First-principles data

Within DFT (PBEsol), a P_i⁰ center in In2AlPAs2 in P-3m1 (24-atom cell, from the pure elements) is found to have a formation energy E_f of 0.46 eV.
A Va_Ir⁰ center in MgIrCu2 in P4/mmm (32-atom cell, from the pure elements) was studied in DFT (r2SCAN), where its formation energy E_f equals 1.15 eV.
A Va_La⁰ center in BaLa2O4 in Cmcm (28-atom cell, from the pure elements) was studied in hybrid DFT (HSE06) (remark: doubtful: it includes the strain energy of another functional's geometry), where its formation energy E_f equals 12.72 eV.
A neutral F interstitial in Mg2Zn2S3Te in P3m1 (32-atom cell, from the pure elements) was studied in SevenNet-l3i5 (machine-learned potential), where its formation energy E_f equals -3.69 eV.
A neutral Al vacancy (next to 8 Al, 1 Mo and 3 Ta) in TaMoCuAl8 in Cm (33-atom cell, from the pure elements) was studied in hybrid DFT (HSE06) (remark: doubtful: it includes the strain energy of another functional's geometry), where its formation energy E_f equals 2.45 eV.
A Va_Ir⁰ center in Ru2IrSi3 in P4/mmm (24-atom cell, from the pure elements) was studied in PET-MAD-S 1.6 (machine-learned potential), where its formation energy E_f equals 0.88 eV.
A H_i⁰ center in TiNbCo6 in Fm-3m (32-atom cell, from the pure elements) was studied in MACE-MPA-0 (machine-learned potential), where its formation energy E_f equals -0.33 eV.
A Ga_Ca⁰ center in Ca2ZnGa7 in P-4m2 (30-atom cell, from the pure elements) was studied in PET-OMAD-S (machine-learned potential), where its formation energy E_f equals 2.44 eV.
Within MS2, a neutral Ca vacancy in CaZn2AlSi in I-4m2 (25-atom cell, from the pure elements) (remark: doubtful: it includes the strain energy of another functional's geometry) is found to have a formation energy E_f of 2.93 eV.
A Hf_V⁰ center (site 1 of 4) in HfV8W3 in P3m1 (36-atom cell, from the pure elements) was studied in hybrid DFT (HSE06) (remark: doubtful: it includes the strain energy of another functional's geometry), where its formation energy E_f equals 1.64 eV.
Within MACE-MPA-0 (machine-learned potential), a Va_C⁰ center in YAlCO in P63mc (32-atom cell, from the pure elements) is found to have a formation energy E_f of 1.69 eV.
A neutral Mg vacancy (site 3 of 3) in Mg3YPd4 in P4/mmm (32-atom cell, from the pure elements) was studied in MACE-MPA-0 (machine-learned potential), where its formation energy E_f equals 2.26 eV.
Within PET-OMat-S (machine-learned potential), a Va_Pd⁰ center in RhPt3Pd3 in R-3 (28-atom cell, from the pure elements) is found to have a formation energy E_f of 1.09 eV.
Within MACE-MPA-0 (machine-learned potential), a Se_i⁰ center in BaAl4Se7 in Pc (24-atom cell, from the pure elements) is found to have a formation energy E_f of 1.25 eV.
A Va_As⁰ center in In3GaN2As2 in Amm2 (32-atom cell, from the pure elements) was studied in DFT (LDA) (remark: doubtful: it includes the strain energy of another functional's geometry), where its formation energy E_f equals 0.71 eV.
Within hybrid DFT (HSE06), a Va_Nb⁰ center (site 5 of 5) in Nb12MoAl3 in Pmmm (32-atom cell, from the pure elements) (remark: doubtful: it includes the strain energy of another functional's geometry) is found to have a formation energy E_f of 3.08 eV.